reaction EtCpH* → (EtCp)* + H* on Al/Ir-terminated IrAl(110), EtCpH: 1-ethylcyclopentadiene; r2SCAN+rVV10//rev-vdW-DF2 (remark: not checked against measurements); energy change of the surface reaction, each species adsorbed on its own 0.07 eV
the reaction HCOO* → CO2* + H* on Ni(111); rev-vdW-DF2 (remark: not checked against measurements); energy change of the surface reaction, each species adsorbed on its own 0.16 eV
the reaction CH2CHC(O)CHCCHC* → CH2CHCO* + CHCCHC* on Rh(111); optB88-vdW//rev-vdW-DF2 (remark: not checked against measurements); energy change of the surface reaction, each species adsorbed on its own 0.29 eV
*BH₂N(C(CH₃)(NCH₃))(CH₃) → *Me-amd + *BH₂ over Ru(101̄5), Me-amd: N,N'-dimethylacetamidinate; rev-vdW-DF2 (remark: not checked against measurements); energy change of the surface reaction, each species adsorbed on its own -0.25 eV
strained Si(001)-2x1:H (−1.5% in-plane, negative for compression), reaction Ge (second layer) + Si (top layer) → Ge (top layer) + Si (second layer) (direct exchange between the top two layers; the two bonded atoms swap places directly, with no adatom or vacancy to help), lateral cell area of 2.29 nm²; RPBE//r2SCAN+rVV10 (remark: not checked against measurements); reaction energy, E(products) − E(reactants) 0.08 eV
elementary step cyclo[C(CH₂CH₃)(SiH)CHCHCHCH]* → C5H4Et* + SiH* on the silicon-terminated CoSi₂(111) surface; rev-vdW-DF2 (remark: not checked against measurements); energy change of the surface reaction, each species adsorbed on its own -0.24 eV
non-crystalline SiCN hydrogenated to 39 at.% H (cell formula Si₃₆N₂₂C₂₈H₅₄), reaction Si-N + HCl → Si-Cl + H-N of one molecule with one Si-N bond, at one 1.77 Å bond chosen for its low-energy transition state, attacked Si coordinated by 2 N and 2 C, leaving N by 1 H and 2 Si at 116° and 118° to that bond; r2SCAN on r2SCAN+rVV10 geometries (remark: the same calculation in r2SCAN+rVV10 missed its lab check on reaction energies; the glass is a bond-switching model; the molecule falls apart with no barrier; the attacked bond doesn't fully break); overall reaction energy from the free gas molecule and guest-free glass to the product (negative if downhill) -0.64 eV
reaction Al(CH3)(Cp)* → Al(Cp)* + CH3* on Al-terminated θ-CuAl2(001); optB88-vdW//rev-vdW-DF2 (remark: this method puts whole depositions too far uphill; a bond is so stretched that an adsorbate may be little more than its pieces); energy change of the surface reaction, each species adsorbed on its own 0.06 eV
elementary step cyclo[C(CH₂CH₃)(SiH)CHCHCHCH]* → C5H4Et* + SiH* on the silicon-terminated NiSi₂(111) surface; optB88-vdW//rev-vdW-DF2 (remark: not checked against measurements); energy change of the surface reaction, each species adsorbed on its own 0.08 eV
reaction COH* → OH* + C* on Ni/Si-terminated NiSi(010) (axes b < a < c); rev-vdW-DF2 (remark: not checked against measurements); energy change of the surface reaction, each species adsorbed on its own -1.20 eV
the reaction Al(CH3CH(CH2)CH3)3Cl* → Al(CH3CH(CH2)CH3)3* + Cl* on Al-terminated γ-TiAl(110); rev-vdW-DF2 (remark: this method puts whole depositions too far uphill); energy change of the surface reaction, each species adsorbed on its own 0.20 eV
Cu2O(100) with 5.6 bridging OH per nm² (a model of copper's native oxide), reaction CoCp(CO)2 → C7H4CoO2* + H* (by C-H scission; CoCp(CO)2 = dicarbonyl(cyclopentadienyl)cobalt), 1.43 nm² cell; optB88-vdW//r2SCAN+rVV10 (remark: not checked against measurements); ΔE_rxn (separated reactants → adsorbed products, surface annealed) -0.84 eV
F-terminated Si(100)-(2×1), one F per dimer atom, etch step (*Si)GeF3 + *Si-F → *Si + *Si + GeF4(g) (GeF4 leaving, with a neighbour's F; once the site has reacted with 2 F2; Ge in place of the reacting Si atom), A = 1.18 nm² per surface cell; r2SCAN+rVV10 (remark: this method missed its lab check on desorption); ΔEr for forming the separated products 2.53 eV; desorption energy of the gaseous reaction product 0.53 eV
bare α-quartz SiO2(0001), closed by siloxane bridges, reaction Hf(NEtMe)4 → Hf(NEtMe)3* + NEtMe* (dissociative adsorption), 1.44 nm² cell; r2SCAN+rVV10 (remark: not checked against measurements; may be largely strain); energy of the product relative to the separated reactants 2.43 eV
β-Si₃N₄(0001) with mixed NH₂ (6.0 per nm²) and NH (6.0 per nm²) termination, reaction N-H* + SiHCl3 → N-SiHCl2* + HCl (first ligand exchange), lateral cell area of 1.50 nm²; r2SCAN+rVV10 (remark: not checked against measurements); reaction energy with both reactants and products at infinite separation -0.16 eV; energy change from separated reactants to products still adsorbed on the surface -0.80 eV; energy cost of desorbing the gaseous product from the surface 0.63 eV
the reaction CH2CHC(C)O* → CHCHC(C)O* + H* on Mo(321); r2SCAN+rVV10//rev-vdW-DF2 (remark: not checked against measurements); energy change of the surface reaction, each species adsorbed on its own -0.62 eV
elementary step CH₃N(C)CH₂CH* → CH₃N(C)CH₂C* + H* at the Al/Co-terminated (110) surface of CoAl; optB88-vdW//rev-vdW-DF2 (remark: not checked against measurements; the program warned about an electronic state); energy change of the surface reaction, each species adsorbed on its own -0.65 eV
dissociation of adsorbed CHCHCHC into CCHCHC* and H* on Si-terminated NbSi₂(101̄2); optB88-vdW//rev-vdW-DF2 (remark: not checked against measurements); energy change of the surface reaction, each species adsorbed on its own 0.10 eV
reaction Ni(PF3)* → Ni* + PF3* on Ni-terminated δ-Ni2Si(100) (axes b < a < c); r2SCAN+rVV10//rev-vdW-DF2 (remark: this method puts whole depositions too far uphill); energy change of the surface reaction, each species adsorbed on its own 0.00 eV
elementary step SiBrCH₃* → SiCH₃* + Br* on Si-terminated MoSi₂(101̄1) (hexagonal phase); RPBE//rev-vdW-DF2 (remark: not checked against measurements; the surface itself rearranges); energy change of the surface reaction, each species adsorbed on its own -0.46 eV
dissociation of adsorbed cyclo[CH₂CH₂CH₂CHCH] into cyclo[CH₂CH₂CHCHCH]* and H* on Cu(111); RPBE//rev-vdW-DF2 (remark: not checked against measurements); energy change of the surface reaction, each species adsorbed on its own 0.93 eV
fluorinated monoclinic HfO2(-111), with 18.3 F per nm², ligand transfer F* + GeCl4 → Cl* + GeFCl3, which hands Cl to a top Hf atom (originally bonded to 5 F and 3 O), 1.31 nm² cell; r2SCAN+rVV10 (remark: not checked against measurements; other bonds change too; the product has a lower form; the starting site has a lower form; the surface is metastable, as it has a lower form); energy of the separated products relative to the separated reactants 1.36 eV; desorption energy of the gaseous reaction product 1.18 eV
CH₃CHCH* → CH₃CCH* + H* on the Mo/N-terminated β-Mo₂N(001) surface; RPBE//rev-vdW-DF2 (remark: not checked against measurements); energy change of the surface reaction, each species adsorbed on its own -0.06 eV
cyclo[CCCH₂CHCCCH₂CH](ads) → CCH₂CHCCCH₂CHC(ads) on Ir(111); optB88-vdW//rev-vdW-DF2 (remark: not checked against measurements); energy change of the surface reaction, each species adsorbed on its own -0.55 eV